Simulation summary

compound	symmetry	system	measured	method	remark	result
Mn3Pt2PdNi2	Pmmm	-	-	r2SCAN	-	density of states within about 0.2 eV of the Fermi level 0.459 states/eV per atom; spin polarisation near the Fermi level 0.41 %; largest spin moment on one atom 3.861 μB
CrNi2Al3	P4/mmm	+2% biaxial strain in the (001) plane, other dimensions held	-	r2SCAN	not the ground state	magnetic moment 0.00 μB/atom
Ca2MnI6	P-31m	-	-	rev-vdW-DF2	-	formation energy -1.52 eV/atom
Ta8Sn	I4/mmm	-	-	OFR2	-	density of states within about 0.2 eV of the Fermi level 1.017 states/eV per atom
ordered In0.75Ga0.25Te	-	free-standing 2D crystal, +0.75% uniaxial strain along a shortest lattice vector	-	r2SCAN	-	lattice constant a 4.302 Å; lattice constant b 7.391 Å; mean distance to the nearest neighbour 2.738 Å; height between the outermost atoms 5.520 Å; shortest distance from Ga to its first shell of neighbours 2.637 Å; longest distance from Ga to its first shell of neighbours 2.728 Å
CBr3F	Pnma	at 1.5 GPa	-	rVV10	-	volume 23.0 Å³/atom
B2 HfRu	Pm-3m	-1.5% uniaxial strain along [111]	-	PBEsol	-	computed band gap 0.00 eV
Zn2GeO4	I-42d	at 2.5 GPa	Zn2GeO4 (hexagonal, R-3) at ambient pressure: refractive index 1.769 (at 589 nm, in the basal plane)	HSE06+BSE	-	refractive index at 589 nm with excitons 1.919